{"formula": "Pt4Ti", "sg": "R-3m", "xc": "r2SCAN", "density [g/cm³]": 17.93, "mean distance to the nearest neighbour [Å]": 2.717, "lattice constant a [Å]": 2.792, "lattice constant c [Å]": 34.06, "mean distance from Pt to its 12 nearest neighbours [Å]": 2.804}
{"formula": "PtPdSe4", "sg": "Pca21", "case": "SL with (m, n) = (2, 2)", "xc": "PBEsol", "density [g/cm³]": 8.865, "mean distance to the nearest neighbour [Å]": 2.536, "lattice constant a [Å]": 6.155, "lattice constant b [Å]": 12.24, "lattice constant c [Å]": 6.139, "mean distance from Pd to its 6 nearest neighbours [Å]": 2.553}
{"formula": "Ni2Co3Y", "sg": "P6/mmm", "xc": "PBEsol", "density [g/cm³]": 8.120, "mean distance to the nearest neighbour [Å]": 2.460, "lattice constant a [Å]": 4.781, "lattice constant c [Å]": 3.957, "mean distance from Co to its 8 nearest neighbours [Å]": 2.402}
{"formula": "K2InGaS4", "sg": "P1", "case": "2 + 2 superlattice", "xc": "r2SCAN", "density [g/cm³]": 2.528, "mean distance to the nearest neighbour [Å]": 2.537, "lattice constant a [Å]": 7.003, "lattice constant b [Å]": 7.006, "lattice constant c [Å]": 12.45, "mean distance from In to its 4 nearest neighbours [Å]": 2.477}
{"formula": "Ti4Zn2ON", "sg": "Amm2", "case": "1 + 1 superlattice", "xc": "r2SCAN", "density [g/cm³]": 5.808, "mean distance to the nearest neighbour [Å]": 2.175, "lattice constant a [Å]": 4.133, "lattice constant b [Å]": 2.987, "lattice constant c [Å]": 16.32, "mean distance from N to its 6 nearest neighbours [Å]": 2.075}
{"formula": "InYN", "sg": "P3m1", "case": "SL with (m, n) = (2, 2)", "xc": "r2SCAN", "density [g/cm³]": 6.565, "mean distance to the nearest neighbour [Å]": 2.395, "lattice constant a [Å]": 3.449, "lattice constant c [Å]": 10.69, "mean distance from In to its 3 nearest neighbours [Å]": 2.406, "mean distance from Y to its 3 nearest neighbours [Å]": 2.391}
{"formula": "CsRbAg2Cd2Se4", "sg": "P-4m2", "case": "2 + 2 superlattice", "xc": "HSE06", "density [g/cm³]": 5.583, "mean distance to the nearest neighbour [Å]": 2.946, "lattice constant a [Å]": 4.419, "lattice constant c [Å]": 29.70, "mean distance from Cs to its 8 nearest neighbours [Å]": 3.795, "mean distance from Rb to its 8 nearest neighbours [Å]": 3.717}
{"formula": "GaAlFe4Ti2", "sg": "P4/mmm", "case": "SL with (m, n) = (1, 1)", "xc": "PBEsol", "density [g/cm³]": 7.219, "mean distance to the nearest neighbour [Å]": 2.493, "lattice constant a [Å]": 4.103, "lattice constant c [Å]": 5.681, "mean distance from Al to its 8 nearest neighbours [Å]": 2.491, "mean distance from Ga to its 8 nearest neighbours [Å]": 2.491}